Calculated properties

Formula; Symmetry; System; Method; Defect formation enthalpy ΔH_f [eV]
trigonal Mg2O3V; P-3m1; neutral O monovacancy, O-rich chemical potentials; r2SCAN+U; 6.4